Simulation summary

## reaction CHCHCHCCHCH* + O* → CHCHCCHCCH* + OH* on the Rh(100) surface
harmonic transition-state theory on optB88-vdW//rev-vdW-DF2 results
remark: the same calculation in rev-vdW-DF2 missed its lab check on barriers
log10 of the forward rate constant in s⁻¹ (200 °C, per site at unit coverages): -3.3
log10 of the forward rate constant in s⁻¹ (300 °C, per site at unit coverages): -0.5
log10 of the forward rate constant in s⁻¹ (400 °C, per site at unit coverages): 1.5
log10 of the backward rate constant in s⁻¹ (300 °C, per site at unit coverages): -2.6

## a single Mg adatom at a B step (with a triangular microfacet) of Al(111)
r2SCAN+rVV10 results
distance to the nearest Al atom (at the step's foot): 2.88 Å
magnitude of its Hirshfeld spin moment (at the step's foot): 0.00 μB

## sublimation 1/2 In2(C4H7O3)2(Me)4(s) → InC6H13O3(g) (C4H7O3 has SMILES COC(=O)C(C)[O-]), molecular crystal, space group P1, 1 formula unit per primitive cell
r2SCAN-D4//rev-vdW-DF2 results
remark: the same calculation in rev-vdW-DF2 missed its lab check on differences between like compounds
static sublimation energy (no vibrations): 133.9 kJ/mol
sublimation enthalpy at 298 K: 128.1 kJ/mol

## CoSi₂ in Fm-3m, no. 225, (111) cleavage with S replacing Si atoms at the fracture plane, CaF2-type structure, coverage 2.05 S nm⁻² or 1 per 4 2D primitive cells, neutral supercell, fracture between atomic layers separated by 1.53 Å, both surfaces Si-terminated, reference with S already in the crystal
r2SCAN meta-GGA results
Bader charge of S: -0.65 e
shortest S-Co distance: 2.206 Å
expansion normal to the sheet: -0.01 Å